First-principles data

r²SCAN gives Ba2ThIrO6 (Fm-3m) a theoretical band-gap energy of 0.0 eV. HSE gives K₃Dy₂HoSe₆ (No. 12) (remark: 4f levels left out) a theoretical band-gap energy of 2.7 eV. HSE gives Cs₂KScAs₂ (No. 72) a theoretical band-gap energy of 1.9 eV. r2SCAN+U gives Li₃Mn₃CrO₈ (No. 12) a theoretical band-gap energy of 0.8 eV. r²SCAN gives Fe₆ZnInN₂ (No. 166) a theoretical band-gap energy of 0.0 eV. HSE predicts that Zr₂(PO₄)₂(SO₄) (No. 7) has a theoretical band-gap energy of 6.2 eV. r²SCAN gives Ca₅Y (No. 123) a theoretical band-gap energy of 0.0 eV. r2SCAN+rVV10 predicts that KBiSnS3 (P21/m) has a theoretical band-gap energy of 1.6 eV. Measurements on AgInSe2 (I-42d) find a band gap of 1.2 eV. HSE predicts that AgInSe2 (R-3m) has a theoretical band-gap energy of 0.1 eV. r2SCAN+rVV10 gives Ba₂CeAlS₅ (No. 36) a theoretical band-gap energy of 0.5 eV. HSE gives MgSnP14 (Pnma) a theoretical band-gap energy of 2.0 eV. HSE gives alpha-Tb₂S₃ (remark: 4f levels left out) a theoretical band-gap energy of 1.5 eV. HSE gives RbBa₂ReN₄ (No. 31) a theoretical band-gap energy of 3.2 eV. HSE gives Eu₂PI (No. 166) a theoretical band-gap energy of 0.7 eV. HSE gives Ba₅RhBr₅ (No. 12) a theoretical band-gap energy of 0.5 eV. HSE gives Ag₅SbSe₅ (No. 12) a theoretical band-gap energy of 0.0 eV. HSE predicts that LiMoO₂(PO₄) (No. 14) has a theoretical band-gap energy of 4.3 eV. HSE predicts that CaMg2MnH8 (P-3m1) has a theoretical band-gap energy of 2.3 eV. r²SCAN predicts that Y₃ZnAl₂ (No. 123) has a theoretical band-gap energy of 0.0 eV. HSE predicts that Y₄Al₄O₁₁ (No. 1) has a theoretical band-gap energy of 2.8 eV. HSE predicts that WMo3Te2S6 (P-6m2) has a theoretical band-gap energy of 0.0 eV. r²SCAN predicts that ZrNiRuAl (F-43m) has a theoretical band-gap energy of 0.0 eV. HSE gives NiGe₃P₄ (No. 121) a theoretical band-gap energy of 0.3 eV. r²SCAN gives BaAgIn₂ (No. 166) a theoretical band-gap energy of 0.0 eV.